First-principles data

formula & case & method & remark & O 1s binding energy shift without final-state effects, relative to the O average in the defect-free film [eV] & initial-state O 1s core-level shift (CLS) from the same atom's binding energy in the pristine structure [eV] \\
\hline
am-InGaZnO4 & O atom (bonded to 1 In, 1 Ga and 2 Zn; 3.33 Å from the defect) at an O vacancy holding one H (charge -1; as H on metal; the missing O was bonded to 2 In, 1 Ga and 1 Zn; nearest metals In at 2.1 Å, Ga at 2.1 Å, Zn at 2.2 Å, In at 2.3 Å and Zn at 3.3 Å) & r2SCAN & not checked against measurements; a learned potential made the glass; it may ionize in a larger cell; metals trap two of the electrons, and in HSE06 such forms are almost never as stable as charge +1; without the cell's charged background, about 0.2 eV higher per unit of positive charge; with the core hole its sign may differ & 0.57 & -0.08 \\